DFT results

PdNdCd (space group P6̄2m) / DFT (PBEsol) / magnetic moment per atom 1.22 Bohr magnetons per atom
ZrHfSiGeTe₈, two-dimensional structure, +2% uniaxial strain along a shortest lattice vector / revPBE / IP 4.81 eV
Ni₂MgO₃ (space group P3̄m1) / rigid-ion Morse (force field) / C44 109.0 GPa / isotropic Poisson ratio (VRH) 0.250 / polycrystalline P-wave velocity 7.669 km s⁻¹ / aggregate shear-wave velocity VS 4.427 km s⁻¹ / Debye temperature from elastic constants 695.7 K
chalcopyrite GaCuS₂ (space group I4̄2d) / r²SCAN0 / theoretical smallest direct gap 2.805 eV [experiment: band gap 2.4 eV (chalcopyrite, direct)]
Zn₃Y (space group Fm3̄m), at 3 GPa / DFT (r2SCAN) / near-Fermi-level density of states (DOS, window half-width ≈ 0.2 eV) 0.246 states/eV per atom / average band velocity magnitude at EF 9.894 10⁵ m/s
LiMg2Pt (space group Fm-3m) / DFT (PBE) / softest optical mode frequency at q = 0 (negative if unstable) 157.4 1/cm
AlGa₂InO₆ (space group Cm) / DFT (PBEsol) / average of the 6 shortest interatomic distances from the In site 2.183 Å
Pb2ZrTiO6 (space group P4mm) / MACE-MPA-0 (machine-learned potential) / enthalpy of formation -2.51 eV/atom
MoCaSr₂O₆ (space group Fm3̄m), at 4.5 GPa / PET-OMat-S (machine-learned potential) / softest optical mode frequency at q = 0 (negative if unstable) -182.4 1/cm
Fe₃LaCaO₇ (space group Cmm2) / DFT (r2SCAN) / magnetic moment per atom 0.42 Bohr magnetons per atom
Ge₃S₄Se₂ (space group P3̄m1) / rVV10 / enthalpy of formation -0.21 eV/atom
ZnCdSeTe (space group P3m1), -0.5% biaxial strain in the (0001) plane / DFT (PBEsol) / theoretical electronic band gap 0.00 eV